Simulation summary

| Formula | Space group | System | Functional | Remark | Result |
|---|---|---|---|---|---|
| Pd$_2$Si | #189 | substitutional iridium on the silicon site (Ir$_{Si}$), most favorable crystallographically distinct site | optB86b-vdW on r2SCAN geometries | not checked against measurements | solution energy of Ir relative to bulk Ir and bulk Si 3.20 eV |
| interstitial Ir in amorphous SiOCN containing 11% H | - | q = 0, ensemble mean over amorphous models, lowest-energy site in each | DFT (r2SCAN) | not checked against measurements; the glass is a bond-switching model | insertion energy relative to bulk Ir 2.64 eV; insertion energy relative to an isolated Ir atom -4.47 eV |
| TiC | #225 | V_C–S complex, S coordinated by 6 Ti, vacancy formation energy included, S referenced to S$_2$ gas and removed C to elemental C | RPBE on rescaled r2SCAN geometries | not checked against measurements | energy of solution ΔE$_{sol}$ (ZPE not included) -0.48 eV; E$_{sol}$ incl. r2SCAN ZPE -0.42 eV |
| Mo$_3$Al | #223 | substitutional gallium on the molybdenum site (Ga$_{Mo}$), chemical-potential range limited by precipitation of the pure elements or by vacancies forming spontaneously, without other compounds as competing phases | optB86b-vdW on r2SCAN geometries | not checked against measurements | heat of solution of bulk gallium at the Mo-rich limit 1.32 eV; heat of solution of bulk gallium at the Al-rich limit 1.02 eV |
| Ta$_2$AlC | #194 | substitutional potassium on the aluminum site (K$_{Al}$) | optB86b-vdW on r2SCAN geometries | not checked against measurements | solution energy of K relative to bulk K and bulk Al 5.44 eV |
| Co | #194 | sulfur at an interstitial site (S$_{i}$), FM state, most stable position, S 7-fold coordinated to Co, S chemical potential from S$_2$(g) | r2SCAN on rescaled RPBE geometries | not checked against measurements; this functional tends to overestimate metals' moments | energy of solution ΔE$_{sol}$ (ZPE not included) 2.13 eV; energy of solution E$_{sol}$ corrected for zero-point vibrations using RPBE frequencies 2.19 eV |
| Ta$_4$N$_5$ | #87 | substitutional rhenium on the tantalum site (Re$_{Ta}$), chemical-potential range limited by precipitation of the pure elements or by vacancies forming spontaneously, without other compounds as competing phases | RPBE on r2SCAN geometries | not checked against measurements | heat of solution of bulk rhenium at the Ta-rich limit 3.29 eV; heat of solution of bulk rhenium at the N-rich limit 1.52 eV |
| RuTi | #221 | substitutional zinc on the ruthenium site (Zn$_{Ru}$), chemical-potential range limited by precipitation of the pure elements or by vacancies forming spontaneously, without other compounds as competing phases | PBEsol on r2SCAN geometries | not checked against measurements | heat of solution of bulk zinc at the Ru-rich limit 1.34 eV; heat of solution of bulk zinc at the Ti-rich limit -0.17 eV |
| amorphous Ta3N5 | - | one H2 molecule, at one cell's lowest site, centred 2.48 Å from the nearest atom of the undisturbed glass, closest contact H to N 2.41 Å | PBE0-D3(BJ) on r2SCAN+rVV10 geometries | not checked against measurements; a learned potential made the glass; for the intact gas, which may also react with the glass | E$_{sol}$ (vs. free gas, < 0 if bound) 0.12 eV |
| Zr atom dissolved interstitially in amorphous NbN | - | relaxed from the largest voids, site-averaged | RPBE on r2SCAN geometries | not checked against measurements; a learned potential made the glass; an estimate, as the glass settled further at some sites | insertion energy relative to bulk Zr -0.67 eV |
| RhSi | #62 | substitutional scandium on the silicon site (Sc$_{Si}$) | DFT (r2SCAN) | not checked against measurements | solution energy of Sc relative to bulk Sc and bulk Si 0.86 eV |
| interstitial Sb solute atom in amorphous Si:H with c_H = 10 at.% | - | -1 charge state, Fermi level at the middle of the gap, averaged over supercells using the most stable site in each | PBEsol on r2SCAN geometries | not checked against measurements; a learned potential made the glass; the glass settled further in some cells; this method may prefer other sites | insertion energy relative to bulk Sb -0.05 eV; insertion energy relative to an isolated Sb atom -3.15 eV |
| NiAl | #221 | substitutional niobium on the nickel site (Nb$_{Ni}$), chemical-potential range limited by precipitation of the pure elements or by vacancies forming spontaneously, without other compounds as competing phases | optB86b-vdW on r2SCAN geometries | not checked against measurements | heat of solution of bulk niobium at the Ni-rich limit 2.57 eV; heat of solution of bulk niobium at the Al-rich limit 1.51 eV |
| TiSi$_2$O$_6$ in non-crystalline form | - | one triplet O2 molecule, most stable site in a single supercell, center 2.97 Å from the nearest unperturbed host atom, shortest guest–host distance d(O–O) = 2.94 Å | r2SCAN on r2SCAN+rVV10 geometries | not checked against measurements; a learned potential made the glass; the search can miss sites where the gas takes an electron or reacts | E$_{sol}$ (vs. free gas, < 0 if bound) -0.10 eV |
| Ni$_3$Si | #221 | substitutional sodium on the silicon site (Na$_{Si}$), chemical-potential range limited by precipitation of the pure elements or by vacancies forming spontaneously, without other compounds as competing phases | DFT (r2SCAN) | not checked against measurements | heat of solution of bulk sodium at the Ni-rich limit 2.28 eV; heat of solution of bulk sodium at the Si-rich limit 4.02 eV |
| Ag atom dissolved interstitially in amorphous GeSe$_2$ | - | -1 charge state, Fermi level at the middle of the gap, averaged over supercells using the most stable site in each | r2SCAN+rVV10 on r2SCAN geometries | not checked against measurements; a learned potential made the glass; the guest binds to a flaw of the glass in some cells | insertion energy relative to bulk Ag -0.13 eV; insertion energy relative to an isolated Ag atom -3.30 eV |
| Co atom dissolved interstitially in amorphous ZrO$_2$ | - | +2 charge state, Fermi level at the middle of the gap, averaged over supercells using the most stable site in each | DFT (r2SCAN) | not checked against measurements; a learned potential made the glass | insertion energy relative to bulk Co -0.45 eV; insertion energy relative to an isolated Co atom -5.08 eV |
| HfN | Fm-3m | Y on Hf's site, rich limits set by the pure elements or spontaneous vacancies, ignoring other compounds | PBEsol on r2SCAN geometries | not checked against measurements | heat of solution of bulk yttrium at the Hf-rich limit -0.31 eV; heat of solution of bulk yttrium at the N-rich limit -2.21 eV |
| VN | P-6m2 | Cl trapped at a vacancy of V, Cl next to 6 N and 3 V, including the vacancy's formation, Cl taken from Cl2 gas, removed V referred to the pure element | DFT (r2SCAN) | not checked against measurements | energy of solution ΔE$_{sol}$ (ZPE not included) 9.64 eV; ZPE-corrected solution energy 9.67 eV |
| extra Rh atom in organosilicate glass (SiCOH) with one methyl group to three Si | - | -1 charge state, Fermi level at the middle of the gap, averaged over supercells using the most stable site in each | DFT (r2SCAN) | not checked against measurements; the glass is a bond-switching model | insertion energy relative to bulk Rh 4.70 eV; insertion energy relative to an isolated Rh atom -0.70 eV |
| IrAl | #221 | substitutional zinc on the iridium site (Zn$_{Ir}$) | PBEsol on r2SCAN geometries | not checked against measurements | solution energy of Zn relative to bulk Zn and bulk Ir 1.84 eV |
| Bi atom dissolved interstitially in amorphous Ta$_{50}$N$_{32}$O$_{18}$ | - | relaxed from the largest voids, site-averaged | RPBE on r2SCAN geometries | not checked against measurements; a learned potential made the glass | insertion energy relative to bulk Bi 2.57 eV |
| TiSi$_2$ | #63 | substitutional silver on the silicon site (Ag$_{Si}$), most favorable crystallographically distinct site, rich conditions limited only by the pure elements or spontaneous vacancies, no other intermetallics or compounds included | RPBE on r2SCAN geometries | not checked against measurements | heat of solution of bulk silver at the Ti-rich limit 0.12 eV; heat of solution of bulk silver at the Si-rich limit 0.81 eV |
| an extra Ga atom in amorphous SiOₓ with x = 1.75 | - | charge +3, Fermi level at mid-gap, mean over cells' lowest sites | PBEsol on r2SCAN geometries | not checked against measurements; the glass is a bond-switching model | insertion energy relative to bulk Ga 6.52 eV; insertion energy relative to an isolated Ga atom 3.46 eV |